With GGA-PBEsol, we obtain for the (110) surface of Hf4CoAg [P4/mmm] (8.9 Å film) a DOS within ~0.2 eV of EF of 0.867 states/eV per atom and a highest spin magnetic moment among all atomic sites of 0.000 Bohr magnetons. Calculations on the (001) surface plane of Pt₂Co [I4₁/amd] (5.7 Å film) with r²SCAN yield a DOS within ~0.2 eV of EF of 0.954 states/eV per atom, a spin polarisation of the electronic states near the Fermi level of -57.39 % and a highest spin magnetic moment among all atomic sites of 2.317 Bohr magnetons. With HSE12s, we obtain for the (001) surface of Pt5PdCu6 [P2/m] (19.5 Å film) a DOS within ~0.2 eV of EF of 0.343 states/eV per atom. With DFT-LDA, we obtain for the (100) surface plane of In₇Pd₂Sc [I4/mmm] (4.5 Å film) a DOS within ~0.2 eV of EF of 0.690 states/eV per atom. Calculations on RuBaP [P4/nmm] with optB88-vdW yield a DOS within ~0.2 eV of EF of 0.578 states/eV per atom. Calculations on the (100) surface plane of Ru₂NpSi₂ [I4/mmm] (4.1 Å film) with GGA-PBEsol yield a DOS within ~0.2 eV of EF of 2.172 states/eV per atom and a spin polarisation of the electronic states near the Fermi level of 72.17 %. With r²SCAN+D3(BJ), we obtain for the (010) surface plane of OsLi₃O₄ [C2/m] (4.3 Å film) (remark: not the ground state) a DOS within ~0.2 eV of EF of 0.244 states/eV per atom, a spin polarisation of the electronic states near the Fermi level of 100 % and a highest spin magnetic moment among all atomic sites of 1.114 Bohr magnetons. With HISS, we obtain for the (010) surface plane of AlAg₅ [Cmmm] (6.0 Å film) a DOS within ~0.2 eV of EF of 0.360 states/eV per atom.